First-principles data

Task: estimate the rev-vdW-DF2 result for BF2(a) → BF(a) + F(a) on the Mo(321) surface with a preadsorbed boron density of 23.4 atoms/nm² (1.11 nm² cell) (remark: this method missed its lab check on clean surfaces' barriers; the layer has a lower arrangement that the search missed; the barrier may be too high, as the path starts above the reactants' lowest state; the surface itself rearranges; the layer rearranges into a lower form than its reference).
Answer: energy barrier for the surface reaction from the adsorbed initial state 1.10 eV and coverage-induced shift of the transition-state energy from its clean-surface value, both relative to the gas phase 0.82 eV

Task: estimate the RPBE + transition-state theory with r2SCAN vibrations result for ZrAl (Cmcm) (stoichiometric crystal) (remark: the same calculation in r2SCAN missed its lab check on diffusion in compounds; a lower path may exist).
Answer: Ea of Al net-transport diffusivity (not tracer) at 300 °C, ∥ c 2.94 eV, log10 of the mass-transport (non-tracer) diffusion coefficient of Al along the c axis in cm²/s at 100 °C -40.8, log10 of the mass-transport (non-tracer) diffusion coefficient of Al along the c axis in cm²/s at 300 °C -26.9 and log10 of the mass-transport (non-tracer) diffusion coefficient of Al along the c axis in cm²/s at 400 °C -23.1